First-principles data

Nb(110) surface carrying 1.1 adsorbed sulfur atoms per nm², with no termination before adsorption, 0.92 nm² surface cell / RPBE//r²SCAN+rVV10 (remark: r2SCAN+rVV10 missed its lab check on level shifts) / electronic work function 4.50 eV / work function shift with respect to the unmodified surface 0.12 eV
carbon-doped oxide (SiCOH) with one CH3 for every three Si (amorphous Si30C10O55H30 model), reaction Si-O + HBr → Si-Br + H-O of one molecule with one Si-O bond, product state for one 1.62 Å Si–O bond chosen for a low-energy transition state, attacked Si bonded to 4 O, leaving O bonded to 2 Si with a bond angle of 122° / r²SCAN+rVV10 (remark: the glass is a bond-switching model; the attacked bond doesn't fully break) / Si(attacked)–O(leaving) distance 2.11 Å / distance between the attacked Si and the Br of the molecule 2.28 Å / distance of the transferred hydrogen atom from the molecule's bromine atom 2.35 Å / distance of the transferred hydrogen atom from the leaving oxygen atom 0.97 Å
ScAl (#221), vacancy-assisted Ge migration, Al-site substitutional–vacancy pair, vacancy also on the Al site / r2SCAN (remark: not checked against measurements) / vacancy–solute binding energy, positive for attraction 0.35 eV
gaseous Pt(SiCl3)(acac), acac: acetylacetonate / ωB97X-D3(BJ) / net dipole moment 3.54 D
the reaction NH3* + I* → NH2* + HI* on Si-terminated HfSi(210) (axes b < c < a) / harmonic transition-state theory on rev-vdW-DF2 (remark: this method missed its lab check on barriers) / log10 of the reverse rate constant in s⁻¹ at 300 °C, per site at unit coverages 12.0
reaction Cu(acac)* → Cu* + acac* on Al/Cu-terminated η2-CuAl(001) (axes b < c < a), acac: acetylacetonate / rev-vdW-DF2 / transition-state Cu–O bond length for the bond being broken 3.33 Å / ν‡ (magnitude of the imaginary frequency, fixed slab) 49 cm⁻¹ / net Bader charge of the adsorbate at the transition state -1.70 e / ZPE(TS) − ZPE(reactant state) 0.01 eV
Ir (Fm-3m), randomly placed Nb atoms on Ir sites, 12.0 per 100 lattice sites / r²SCAN on PBEsol geometries / DOS at E_F 0.78 states/(eV atom)
monoclinic Ga2O3, substitutional Ag impurity at the Ga site (Ag_Ga), charge 0, spin 1, on the Ga site with 6 O at a mean 2.00 Å, about Cs symmetry, nucleus: Ag with 6 O at 2.08 to 2.18 Å, part of the defect and with the most spin / PBEsol on HSE06 geometries / net unpaired spin inside the atomic Voronoi polyhedron 0.773 electrons
gas-phase dissociation SbH(NEtMe)2⁻ → Sb(NEtMe)2 + H⁻ / ωB97M-V//ωB97X-D3(BJ) (remark: not checked against measurements; the ion is at best metastable) / ΔE of dissociation at 0 K 1.94 eV
boron adatom on platinum (111) / transition-state theory on RPBE with r²SCAN+rVV10's prefactor (remark: the same calculation in r2SCAN+rVV10 missed its lab check on barriers) / single-path hopping rate in the most favourable direction at 25 °C 50000 s⁻¹ / single-path hopping rate in the most favourable direction at 100 °C 2.4e+06 s⁻¹ / single-path hopping rate in the most favourable direction at 250 °C 2e+08 s⁻¹ / single-path hopping rate in the most favourable direction at 400 °C 2.3e+09 s⁻¹
amorphous In-Ga oxide (In:Ga = 3:1), Ga atom (bonded to 4 O; 3.61 Å from the defect) at an O vacancy (charge 0; the missing O was bonded to 3 In; nearest metals In at 1.6 Å, In at 1.8 Å, In at 2.3 Å, Ga at 3.6 Å and In at 3.8 Å) / LAK on r²SCAN geometries (remark: such values missed their lab check; a learned potential made the glass) / ⁷¹Ga C_Q -9.4 MHz
F-covered Ta(110) (0.8 F atoms per nm² on the terrace), etch step *TaO + *F → TaOF(g) (the Ta is an adatom, and takes F from the terrace), 1.23 nm² surface cell / transition-state theory on RPBE//r²SCAN+rVV10 (remark: not checked against measurements; a higher saddle may lie on the way; its electronic state is in doubt; the products lie above the transition state) / log10 k for crossing the barrier at 25 °C (k in s⁻¹) 8.8 / log10 k for crossing the barrier at 250 °C (k in s⁻¹) 10.3 / log10 k for crossing the barrier at 600 °C (k in s⁻¹) 11.1
amorphous In-Ga-Zn oxide (In:Ga:Zn = 2:3:1), In atom (bonded to 6 O; 3.87 Å from the defect) at interstitial H (charge -1; as H on metal; nearest metals Ga at 1.6 Å, In at 2.0 Å, Zn at 3.0 Å, Ga at 3.1 Å and In at 3.5 Å) / LAK on r²SCAN geometries (remark: such values missed their lab check, which had only other elements; a learned potential made the glass; usually not the lowest form at this charge; includes a lasting rearrangement of the glass; the sign means little, as η is near 1) / ¹¹⁵In nuclear quadrupole coupling constant (C_Q) -128 MHz
(01-12) surface of α-AlF3 at its hexacoordinate site, ligand transfer F* + BCl3 → Cl* + BFCl2, which hands Cl to a top Al atom (originally bonded to 6 F), 1.92 nm² surface cell / ωB97M-V//r²SCAN+rVV10 (remark: not checked against measurements) / adsorption energy E_ads prior to reaction, with negative values for exothermic adsorption -1.07 eV / energy change of reaction, separated reactants to products after desorption -0.30 eV / reaction energy from the separated reactants to the adsorbed products, before desorption -0.86 eV / desorption energy of the volatile product 0.56 eV
ferroelectric LiNbO3 (#161), substitutional Ag impurity at the Li site (Ag_Li) / r2SCAN (remark: this charge state isn't settled) / nearest-neighbor Ag-O distance (charge state +2) 2.13 Å / magnitude of the Ag displacement from its lattice site for defect charge +2 0.06 Å / nearest-neighbor Ag-O distance (charge state -1) 2.17 Å / magnitude of the Ag displacement from its lattice site for defect charge -1 0.55 Å
amorphous In-Zn oxide (In:Zn = 1:1), Zn atom (neighbours O at 2.08, 2.09, 2.10 and 2.20 Å; H at 1.70 Å; nearest metal Zn at 2.82 Å; 1.7 Å from the defect) at interstitial H (charge -1; as H on metal; nearest metals Zn at 1.7 Å, Zn at 1.8 Å, Zn at 2.8 Å, Zn at 3.1 Å and In at 3.5 Å) / r2SCAN (remark: not checked against measurements; a learned potential made the glass; usually not the lowest form at this charge; without the cell's charged background, about 0.2 eV higher per unit of positive charge; with the core hole its sign may differ) / Zn 1s binding energy shift without final-state effects, relative to the Zn average in the defect-free film 0.07 eV / initial-state Zn 1s core-level binding energy shift relative to the same atom in the defect-free structure -0.37 eV